First-principles data

formula & space group & system & method & remark & result \\
\hline
BC$_{2}$N & R3m, No. 160 & - & r2SCAN & - & density ρ 3.48 g/cm3; ΔE vs. competing phases 281 meV atom⁻¹; cohesive energy per atom 6.96 eV per atom \\
zircon-type ScVO$_{4}$ & - & - & r2SCAN & - & formation energy per atom -3.14 eV per atom \\
Mg$_{7}$NiMn$_{6}$O$_{14}$ & P4mm, No. 99 & - & r2SCAN+U & - & density ρ 4.62 g/cm3; ΔE vs. competing phases 21 meV atom⁻¹ \\
ScMoO2 & P21/m & no spin & r2SCAN & - & density ρ 5.34 g/cm3; cohesive energy per atom 6.44 eV per atom; N(E$_{F}$) 0.07 per eV per atom \\
Cd7CoCr22S40 & C2 & - & HSE06 & - & calculated minimum direct energy gap 1.52 eV \\
Ir$_{2}$Si$_{3}$ & Pnma, No. 62 & - & r2SCAN & - & density ρ 10.76 g/cm3; ΔE vs. competing phases 47 meV atom⁻¹; cohesive energy per atom 6.29 eV per atom; N(E$_{F}$) 0.12 per eV per atom \\
GdNi$_{3}$O$_{6}$ & P2$_{1}$/c, No. 14 & - & r2SCAN+U & - & K$_{0}$ 106 GPa \\
ScNb$_{2}$N$_{3}$ & C2/m, No. 12 & spin polarization neglected & r2SCAN & - & density ρ 6.42 g/cm3; cohesive energy per atom 6.72 eV per atom; N(E$_{F}$) 0.278 per eV per atom \\
quartz (SiO$_{2}$) & P3$_{1}$21, No. 152 & - & derived from diffusion Monte Carlo on cohesion (with LDA's fixed nodes) and from the RPA on formation and cohesion (on r2SCAN's orbitals) & - & RPA underbinding in the cohesive energy 0.32 eV per atom \\
AlNbMoO$_{7}$ & C2/m, No. 12 & - & r2SCAN+rVV10 & - & density ρ 4.22 g/cm3; ΔE vs. competing phases 78 meV atom⁻¹; cohesive energy per atom 6.29 eV per atom \\
V$_{4}$CrB$_{4}$ & I4/mmm, No. 139 & - & r2SCAN & - & formation energy per atom -0.74 eV per atom \\
ScNi4Si2 & P42/mnm & - & r2SCAN & - & magnetic moment per atom 0.00 Bohr magnetons per atom \\
TiVBe4 & F-43m & - & r2SCAN & - & calculated E$_{gap}$ 0.00 eV \\
Fe2O3 & Pna21 & - & r2SCAN+U & - & stabilisation energy of non-collinear magnetic order with respect to the lowest-energy collinear order 1.5 meV per magnetic atom; energy gain of noncollinear order at fixed geometry 0.9 meV per magnetic atom; stabilisation energy of non-coplanar magnetic order with respect to the lowest-energy planar or collinear order 0.0 meV per magnetic atom; E(trial's own order) − E(lowest order found, collinear or not) 1.5 meV per magnetic atom; angle between the nearest non-collinear spins 16 deg; net moment per magnetic atom from an unconstrained noncollinear calculation 0.27 μB \\
Sn$_{2}$Se$_{2}$S & R$\bar{3}$m, No. 166 & - & rev-vdW-DF2 & - & V/N 25.1 Å3/atom \\
AgInCr$_{4}$Se$_{8}$ & F$\bar{4}$3m, No. 216 & - & r2SCAN & - & magnetic moment per atom 0.86 Bohr magnetons per atom \\
Ho2Mn2Fe2Si2CN & C2/m & - & r2SCAN & 4f moments left out & magnetic moment per atom 0.00 Bohr magnetons per atom \\
Al2SnO5 & P21/c & - & r2SCAN+rVV10 & - & magnetic moment per atom 0.00 Bohr magnetons per atom \\
Fe$_{8}$SiB$_{15}$ & P1, No. 1 & spin polarization neglected & r2SCAN & - & density ρ 5.97 g/cm3; cohesive energy per atom 5.70 eV per atom; N(E$_{F}$) 0.358 per eV per atom \\
(100) Mo$_{2}$O$_{3}$ surface & Pbcn, No. 60 & - & r2SCAN & - & surface energy per unit area 1.27 J/m2 \\
Zr3CoC3 & Pmmm & - & PBEsol & - & density ρ 6.84 g/cm3; ΔE vs. competing phases 70 meV atom⁻¹; N(E$_{F}$) 0.34 per eV per atom \\
(100) Ba$_{3}$SrAl$_{2}$Os$_{2}$O$_{12}$ surface & Pn$\bar{3}$m, No. 224 & - & r2SCAN & - & surface energy per unit area 1.45 J/m2 \\
Ti5Mn3Co2 & R-3m & - & r2SCAN & - & formation energy per atom -0.23 eV per atom \\
ScGaN$_{2}$ & P3m1, No. 156 & - & r2SCAN & - & density ρ 5.06 g/cm3; ΔE vs. competing phases 191 meV atom⁻¹; cohesive energy per atom 5.34 eV per atom \\
(112) Ta$_{3}$CoB$_{3}$ surface & Cmcm, No. 63 & - & r2SCAN & - & surface energy per unit area 3.74 J/m2 \\
Nb$_{6}$Si & C2/m, No. 12 & - & r2SCAN & - & formation energy per atom -0.21 eV per atom \\
TeSeO & R$\bar{3}$m, No. 166 & - & r2SCAN+rVV10 & - & density ρ 6.17 g/cm3; ΔE vs. competing phases 254 meV atom⁻¹; cohesive energy per atom 3.00 eV per atom \\
Mn3IrCu8Te2 & R-3m & - & r2SCAN & - & V/N 18.6 Å3/atom \\
CrMn$_{4}$C$_{3}$ & Cmcm, No. 63 & double counting: fixed, bands: pbesol, kelvin: 600 & PBEsol+DMFT at 600 K with a fixed double counting, paramagnetic & - & band gap of the paramagnetic state from DMFT 0.0 eV; DMFT mass enhancement 1.64; DMFT Sommerfeld coefficient C$_{el}$/T per formula unit 32.9 mJ/(mol K²); largest persistent on-site moment along one axis in the paramagnetic DMFT solution 0.59 μB; largest single-axis instantaneous local moment from dynamical mean-field theory 2.04 μB \\
Cr$_{3}$Be$_{3}$C & Fd$\bar{3}$m, No. 227 & - & PBEsol & - & G 184 GPa; modulus of elasticity 438 GPa \\
MgFeGa & C2/c & - & r2SCAN & - & largest atom-resolved magnetic moment 2.59 μB; volume magnetization μ$_{0M}$ 0.00 T; unsigned degree of spin polarisation at E$_{F}$ 0.00 %; FM stabilisation energy against the most favourable competing order -24 meV per magnetic atom \\
MgCoO$_{3}$ & P$\bar{1}$, No. 2 & - & r2SCAN+U & - & density ρ 4.65 g/cm3; ΔE vs. competing phases 97 meV atom⁻¹ \\